Calculated properties

Calculations on WCr3Sb8 (P422) (-3.6% biaxial strain in the (110) plane) with r2SCAN yield a strain normal to the (110) plane of 2.467 %. Calculations on SrTiSb (I4/mmm) (-0.5% biaxial strain in the (110) plane) with r2SCAN yield a strain normal to the (110) plane of 0.189 %. Calculations on Rb2AsOF5 (I4mm) (+0.5% biaxial strain in the (110) plane) with r2SCAN yield a strain normal to the (110) plane of -0.495 %. With r2SCAN, we obtain for Pt2Mo2Ti3Hf (I4mm) (-1.2% biaxial strain in the (110) plane) a strain normal to the (110) plane of 1.296 %. With r2SCAN, we obtain for Al3PAs2 (I-4m2) (-0.8% biaxial strain in the (110) plane) a strain normal to the (110) plane of 0.760 %. Calculations on ZrTiCo2Cu2In2 (P-4m2) (+1.6% biaxial strain in the (110) plane) with r2SCAN yield a strain normal to the (110) plane of -1.844 %. With r2SCAN, we obtain for MnV2 (I4/mmm) (-1.5% biaxial strain in the (110) plane) a strain normal to the (110) plane of 1.381 %. With r2SCAN, we obtain for tetragonal YSi2 (+3% biaxial strain in the (110) plane) a strain normal to the (110) plane of -1.778 %. With r2SCAN, we obtain for cristobalite-type BAsO4 (I-4) (-1.2% biaxial strain in the (110) plane) a strain normal to the (110) plane of 0.825 %. Calculations on chalcopyrite SnZnSb2 (+0.75% biaxial strain in the (110) plane) with r2SCAN yield a strain normal to the (110) plane of -0.430 %. Calculations on AlN (P4_2/mnm) (-1% biaxial strain in the (110) plane) with r2SCAN yield a strain normal to the (110) plane of 0.584 %. With r2SCAN, we obtain for NiRu2Y3 (P4/mmm) (-1% biaxial strain in the (110) plane) a strain normal to the (110) plane of 0.868 %. Calculations on AgPdY2 (P4/mmm) (+2% biaxial strain in the (110) plane) with r2SCAN yield a strain normal to the (110) plane of -1.959 %. With r2SCAN, we obtain for AlInP2 (P-4m2) (+1.5% biaxial strain in the (110) plane) a strain normal to the (110) plane of -1.566 %. With r2SCAN, we obtain for CaPtSiGe2 (I4mm) (+2.4% biaxial strain in the (110) plane) a strain normal to the (110) plane of -2.543 %. With PBEsol, we obtain for In2CoSc3 (P4/mmm) (+2.4% biaxial strain in the (110) plane) a strain normal to the (110) plane of -1.897 %. With r2SCAN, we obtain for SrAgSi3 (I4mm) (+2.4% biaxial strain in the (110) plane) a strain normal to the (110) plane of -2.011 %. Calculations on Pb4SeTe3 (P4/mmm) (+3% biaxial strain in the (110) plane) with HSE06 yield a strain normal to the (110) plane of -0.403 %. With r2SCAN, we obtain for CaPtN (P42/mmc) (+4.5% biaxial strain in the (110) plane) a strain normal to the (110) plane of -4.304 %. With r2SCAN, we obtain for Ta2Si3C4Ge (I-4m2) (-3% biaxial strain in the (110) plane) a strain normal to the (110) plane of 3.291 %. With r2SCAN, we obtain for Li2O (P4_2/mnm) (-2.4% biaxial strain in the (110) plane) a strain normal to the (110) plane of 0.628 %. With r2SCAN, we obtain for Ga2ZnMgSr (I-4m2) (+1.5% biaxial strain in the (110) plane) a strain normal to the (110) plane of -0.885 %. Calculations on TiGeO4 (I-4m2) (-2.4% biaxial strain in the (110) plane) with r2SCAN yield a strain normal to the (110) plane of 2.503 %. With r2SCAN, we obtain for gamma-CuTi (P4/nmm) (-1.5% biaxial strain in the (110) plane) a strain normal to the (110) plane of 1.020 %.